reaction Hf(N(CH3)2)4(NH)* → Hf(N(CH3)2)3(NH)* + N(CH3)2* on Hf/N-terminated HfN(100); optB88-vdW//rev-vdW-DF2 (remark: this method puts whole depositions too far uphill); reaction energy (each species adsorbed separately) -0.26 eV
hydroxylated (0001) surface of wurtzite-type ZnO, bearing 5.6 bridging OH groups per square nanometre, reaction O-InCl2* + H2O → O-InCl(OH)* + HCl (co-reactant's ligand exchange; following O-H* + InCl3 → O-InCl2* + HCl; the grafted In is bonded to one O and one OH of the surface), slab model with a 1.08 nm² lateral cell; rev-vdW-DF2//r2SCAN+rVV10 (remark: not checked against measurements; the polar slab has an unscreened field); adsorption energy before reaction (negative if bound) -1.22 eV; reaction energy (from the separated reactants to the separated products) 0.75 eV; reaction energy (from the separated reactants to the separated products, at the best site found) 0.67 eV
amorphous phase of In-Ga-Zn-O with 4:1:1 cation stoichiometry, In atom (bonded to 6 O; 2.68 Å from the defect) (the lower in coupling of 2 such) at interstitial H (charge +1; as a hydroxyl; nearest metals In at 2.6 Å, In at 2.7 Å, In at 2.7 Å, In at 3.0 Å and In at 3.1 Å); HSE06 on r2SCAN geometries (remark: such values missed their lab check, which had only other elements; a learned potential made the glass); quadrupole coupling C_Q of ¹¹⁵In -209 MHz
bond-cleaving attack of HF, accompanied by H3PO4, on the Si–N bond of the Si3N4 cluster model Si(NHSiH3)2(NH2)-NH2 in water, associative mechanism, 3 additional explicit waters, preformed etchant complex at 1 mol/L; r2SCAN-D4/SMD//B3LYP-D4 (remark: this method missed its lab check); Gibbs energy of the reactant complex relative to the separated reactants (25 °C) -14.4 kJ/mol; Gibbs energy of the first transition state relative to the separated reactants (Si-F forms, 25 °C) -2.0 kJ/mol; Gibbs energy of the intermediate relative to the separated reactants (adduct, 25 °C) -82.1 kJ/mol; Gibbs energy of the second transition state relative to the separated reactants (Si-N breaks, 25 °C) -39.0 kJ/mol; Gibbs energy of the product complex relative to the separated reactants (25 °C) -93.3 kJ/mol
surface reaction HF(a) → F(a) + H(a) over Al-terminated Al3Ti(110) precovered by F at 15.0 per nm², slab area 1.4 × 10⁻¹⁴ cm² per cell; rev-vdW-DF2 (remark: this method missed its lab check on clean surfaces' barriers; the layer has a lower arrangement that the search missed; the barrier may be too high, as the path starts above the reactants' lowest state; the surface itself rearranges; counts from the reactant's rearranged layer; the top may be too high, as its layer is in a higher form than the reactant's; may include a further rebuilding of the surface; a lower path, on which other bonds change too, may exist; the saddle is mainly another motion than the bond's breaking); energy of the transition state relative to the gas-phase reactant 1.42 eV; energy of the transition state less that on the clean surface, both relative to the gas 1.53 eV
Cl at the coincidence interface of Ru(0001) with N-terminated wurtzite AlN(000-1), one solute atom per 0.76 nm², matched at 4:3 surface cells, rotated by 30°, AlN strained by 0.5% and 0.5%; DFT (r2SCAN) (remark: this method missed its lab check; an idealized interface, with no sites tried inside the AlN); Rice-Wang change in the work of separation per solute atom (negative if embrittling) (solute on the Ru fracture surface) -4.14 eV; change in the work of separation per area (solute on the Ru fracture surface) -0.87 J/m²
monoclinic HfO2 (space group P21/c), Li_i-Sn_Hf associate, q = 0, S = 1/2, approximately C1 symmetry; PBEsol on HSE06 geometries (remark: this charge is never the stable one); net spin on all the Hf atoms 0.10 electrons; net spin on all the Li atoms 0.02 electrons; net spin on all the O atoms 0.53 electrons; net spin on all the Sn atoms 0.34 electrons
one Br atom on free-standing graphene with a divacancy whose 4 rim atoms are replaced by N, where it lands; HSE06-D3(BJ) on r2SCAN+rVV10 geometries; net spin moment 1 μB
amorphous In-Ga-Zn oxide (In:Ga:Zn = 1:4:1), Ga atom (neighbours O at 1.87, 1.89 and 1.91 Å; nearest metal Zn at 3.00 Å; 3.12 Å from the defect) with the most spin in its sphere at an O vacancy holding one H (charge 0; as H on metal; the missing O was bonded to 3 Ga; nearest metals Ga at 1.8 Å, Ga at 2.1 Å, Ga at 2.3 Å, Zn at 2.8 Å and Ga at 3.1 Å); DFT (r2SCAN) (remark: not checked against measurements; a learned potential made the glass; this method's Ga and In couplings were 30 to 70% too small in two measured radicals; the isotropic part lacks core polarization; this form is never the stable one in HSE06); isotropic ⁶⁹Ga hyperfine coupling 4287 MHz; principal ⁶⁹Ga hyperfine value (smallest in size) 4207 MHz; principal ⁶⁹Ga hyperfine value (middle in size) 4208 MHz; principal ⁶⁹Ga hyperfine value (largest in size) 4447 MHz
Na atom dissolved interstitially in amorphous Sc2O3, +1 charge state, average over supercells; DFT (r2SCAN) (remark: a learned potential made the glass); Bader charge of Na (at the start of migration) 0.85 e; net spin moment (at the start of migration) 0.0 μB; distance from Na to its nearest atom (at the start of migration) 2.15 Å; strain energy of the glass (at the start of migration) 0.95 eV
the reaction TiCpCl3* + Si* → TiCpCl2* + SiCl* on Si/Ti-terminated Ti5Si3(0001); RPBE//rev-vdW-DF2 (remark: this method puts whole depositions too far uphill; the program warned about an electronic state; an adsorbate's ring lies on the surface, and has nearly left its metal); reaction energy (each species adsorbed separately) -0.52 eV
amorphous phase of In-Ga-Zn-O with 2:2:1 cation stoichiometry, mean spectrum of 8 random O atoms, undefected host, quenched structure no. 8, broadening width 1 eV, energies corrected to reproduce the experimental peak in ZnO; r2SCAN with half a core hole (remark: not checked against measurements; a learned potential made the glass); peak cross-section of the O K-edge absorption (1st of 2 peaks) 0.90 Mb; peak cross-section of the O K-edge absorption (2nd of 2 peaks) 1.13 Mb
bond-cleaving attack of HF, accompanied by H3PO4, on the Si–N bond of the Si3N4 cluster model Si(NHSiH3)2F-NHSiH3 in water, associative mechanism, 3 additional explicit waters, preformed etchant complex at 1 mol/L; LC-ωPBE-D3(BJ)/SMD//B3LYP-D4 (remark: this method missed its lab check; no saddle was found, so a constrained structure stands in for it); Gibbs energy of the first transition state relative to the separated reactants (Si-F forms, 25 °C) 37.8 kJ/mol
substitutional Cl on the Ni sublattice at the NiAl(110)/N-terminated wurtzite AlN(000-1) coincidence interface, site of lowest segregation energy, one solute atom per 0.93 nm², near-coincidence match of 8:11 surface cells, in-plane rotation 12.4°, misfit accommodated by straining AlN 3.7% and -2.7%; DFT (r2SCAN) (remark: an idealized interface, with no sites tried inside the AlN); shortest Cl-Ni distance from the solute 2.18 Å; shortest Cl-Al distance from the solute 2.46 Å; shortest Cl-N distance from the solute 2.85 Å; Bader charge of the Cl solute -0.78 e; Voronoi volume of the Cl solute 15.0 Å³
wurtzite CdS (P63mc) with an I-for-S substitution level of 2.78%, 5.5×10²⁰ per cm³, ordered neutral dopants, r2SCAN+rVV10 lattice parameters of the pristine host, spin-orbit coupling neglected; LAK on r2SCAN geometries (remark: not checked against measurements); band velocity relative to the undoped band's (corrected for the array's band folding, at the Fermi surface) 0.99; spectral weight kept by the unfolded band (at the Fermi surface) 98 %; share of the band on I (at the Fermi surface) 1.1 %; share of the band on the replaced atom before doping (at the Fermi surface) 1.4 %
Aurivillius-phase SrBi2Ta2O9 (space group Cmc21), Mn_Sr defect; r2SCAN with HSE06 band edges (remark: less sure for a partly filled d or f shell; the carriers may be the host's own; a charge may not be stable; the host's gap is unsure; this method missed its lab check); transition level above valence band (+4/+3) 0.49 eV; transition level below conduction band (+4/+3) 3.27 eV
amorphous HfO2 on amorphous InGaZn4O7, In atom (bonded to 5 O at 2.04 to 2.32 Å; 3.1 Å from the defect's centre; 0.5 Å into the amorphous InGaZn4O7 from the interface) at an O vacancy (charge +2; 2.0 Å into the amorphous InGaZn4O7 from the interface) in a stack; HSE06 ΔSCF (remark: atoms' shifts narrowly missed their lab check; one small model of the interface; includes a wider rearrangement of the stack; atoms move off their sites); core-level In 3d binding-energy shift (relative to the mean line inside the amorphous InGaZn4O7 without the defect) 0.58 eV
amorphous In-Ga oxide (In:Ga = 3:1), In atom (bonded to 5 O and 1 H; to 6 O without the defect; 2.04 Å from the defect) at interstitial H (charge -1; as H on metal; nearest metals In at 1.8 Å, In at 2.0 Å, Ga at 2.9 Å, In at 3.1 Å and In at 3.3 Å); DFT (r2SCAN) (remark: such values missed their lab check, which had only other elements; a learned potential made the glass; usually not the lowest form at this charge); quadrupole coupling C_Q of ¹¹⁵In -260 MHz; field-gradient asymmetry η 0.59
cubic diamond (C), Y_C defect, overall spin moment 1 μB when the defect charge is +2, 0 μB when it is +1; HISS + one-dimensional multiphonon theory with HSE06 coupling (remark: may be a broken-symmetry spin state; the spin is unsure; from an extrapolated curve; depends on where the coupling is taken; such values missed their lab check badly, and real capture can be far faster); direct multiphonon capture cross-section at 300 K (hole capture at charge +1) 4.2e-18 cm²
orthorhombic (Pca2_1) Hf0.5Zr0.5O2(001) ferroelectric capacitor with Ta-terminated TaN(111) electrodes at zero bias, 8 cation planes thick, ordered alloy, rock-salt TaN strained to fit the film, abrupt single-domain model, polarization counted from cubic fluorite, with 1/2 O added for each outermost cation at its top interface; r2SCAN+rVV10 (remark: not checked against measurements; an electrode reconstructed; such voltages were far off in lab checks, mostly with the wrong sign); built-in voltage (top electron barrier minus bottom, at zero displacement field) -0.45 V
amorphous InGaZnO4 with a low mass density of 4.75 g cm⁻³, O atom (neighbours Zn at 1.99 Å (which has 4 O), In at 2.03 Å (5 O), In at 2.08 Å (5 O)), undefected host, quenched structure no. 7, broadening width 1 eV, energies corrected to reproduce the experimental peak in ZnO; r2SCAN with half a core hole (remark: such values missed their lab check; a learned potential made the glass); onset of the O K-edge absorption (where the cross-section reaches 0.25 Mb) 531.22 eV; centroid of the O K-edge absorption (over 528 to 548 eV) 538.35 eV; peak energy of the O K-edge absorption (1st of 3 peaks) 533.5 eV; peak energy of the O K-edge absorption (2nd of 3 peaks) 536.6 eV; peak energy of the O K-edge absorption (3rd of 3 peaks) 543.8 eV
vacancy on the Ga site near the interface of Al2O3 and As-terminated In0.5Ga0.5As (001), 2.4 Å into In0.5Ga0.5As from interface 2, lower As-terminated (001) In0.5Ga0.5As against Al2O3, site bonded to 4 As; DFT (r2SCAN) (remark: one site in one model; one charge is only metastable; the defect moves or rebonds away from this site; the same calculation in HSE06 missed its lab check); transition level above valence band of In0.5Ga0.5As (+1/0) 0.84 eV
RhAl (space group Pm-3m), Mn diffusion via vacancies, occupying the Rh lattice site, associated with a missing Rh atom; PBEsol on r2SCAN geometries (remark: not checked against measurements; an upper bound; activation energies built on it missed their lab check); migration barrier (in all three dimensions) 3.34 eV; top of the highest hop in which the guest moves (above the lowest guest-vacancy pair) 3.20 eV
[Ce(HSO4)(H2O)8]3+ cation in aqueous media, tricapped trigonal prismatic, singlet, ligand bound by 1 sulfuryl O, protonated at sulfuryl O; ligand, in any protonation state: sulfate; B3LYP-D4/C-PCM with no outer waters; O-H bond length of the most positive H 0.974 Å; zero-point energy 593.2 kJ/mol; coordination number of Ce 9
clean Ta(110), ordered monolayer of the carboxylic acid C7H5F9O2 (R-COOH → RCOO* + ½ H2, R = 1H,1H,2H,2H-perfluorohexyl), grafting density 3.72 molecules/nm², 2 per simulation cell; optB88-vdW on rev-vdW-DF2 geometries (remark: not checked against measurements; noisy by about 0.05 eV); work function of the uncoated surface 4.99 eV
gas-phase dissociative electron attachment e⁻ + W(O)Et4 → W(O)Et3⁻ + C2H5; PBE0-D3(BJ)//ωB97X-D3(BJ) (remark: not checked against measurements); thermochemical threshold energy at 0 K 0.92 eV
amorphous phase of In-Ga-Zn-O with 10:1:1 cation stoichiometry, In atom (neighbours O at 2.09, 2.17, 2.19 and 2.22 Å; H at 1.74 Å; nearest metal In at 3.27 Å; 1.74 Å from the defect) at interstitial H (charge -1; as H on metal; nearest metals In at 1.7 Å, In at 2.0 Å, In at 3.1 Å, In at 3.5 Å and Ga at 3.7 Å); DFT (r2SCAN) (remark: not checked against measurements; a learned potential made the glass; usually not the lowest form at this charge; without the cell's charged background, about 0.2 eV higher per unit of positive charge; with the core hole its sign may differ); initial-state In 1s binding-energy shift (relative to its element's mean in the defect-free film) 0.10 eV; initial-state In 1s binding-energy shift (relative to the same atom without the defect) -0.66 eV
the reaction SiH2I2* → SiH2I* + I* on Si-terminated CoSi2(111) precovered with 5.4 Co per nm², 1.12 nm² cell; r2SCAN+rVV10//rev-vdW-DF2 (remark: the same calculation in rev-vdW-DF2 missed its lab check on clean surfaces' barriers; may include the slab's own magnetism; an adsorbed state may be short-lived; it may split as it lands; the saddle has no imaginary mode on a rigid slab; the barrier may be too low, as DFT didn't follow the whole path; an earlier saddle may be higher); activation barrier from the adsorbed reactant 0.42 eV
sapphire (Al2O3), Zn_Al-Zn_Al associate, charge 0, spin 1, about Ci symmetry, nucleus: O with 3 Al at 1.85 to 1.93 Å and 1 Zn at 2.10 Å, 2.51 Å from the atom with the most spin, mean of 2 alike; hybrid DFT (HSE06) (remark: HSE06, which gave the structure, may spread the hole too far); net p spin on the atom (in its PAW sphere) 0.063 electrons
Nb on NbSi2(10-12), Si-terminated and precovered with 15.6 Si adatoms/nm², slab area 1.53 × 10⁻¹⁴ cm² per cell; RPBE//rev-vdW-DF2 (remark: the same calculation in rev-vdW-DF2 missed its lab check on clean surfaces; the surface itself rearranges; the layer rearranges into a lower form than its reference; an adsorbed state may be short-lived; the layer has a lower arrangement that the search missed; the layer is metastable); formation energy (against Nb(s)) -1.00 eV; change in adsorption energy from the clean surface (positive if weaker) -1.15 eV
dissociation of adsorbed MoO2Cl2 into adsorbed MoOCl2 and O on B-precovered Mo(321) (16.2 B atoms per nm²), slab area 1.11 × 10⁻¹⁴ cm² per cell; rev-vdW-DF2 (remark: this method missed its lab check on clean surfaces' barriers; the search may have missed a lower arrangement of the layer); energy of the transition state relative to the gas-phase reactant -2.31 eV; energy of the transition state less that on the clean surface, both relative to the gas 3.58 eV
rutile TiO2 (space group P42/mnm), Tc_Ti defect, overall spin moment 2 μB when the defect charge is +1, 3 μB when it is 0; DD-r2SCAN (remark: depends on the cell's size; such values missed their lab check); emission width at 0 K (electron capture at charge +1) 0.47 eV